Calculated properties

pyrochlore Mn2O7Tl2 by r2SCAN meta-GGA -> crystallographic density Dx 8.63 g/cm3, energy above the lowest-energy combination of other phases -21 meV per atom, cohesive energy 4.25 eV/atom
Au3SnSr2 [Pmm2] by r2SCAN+rVV10 -> bulk modulus 58 GPa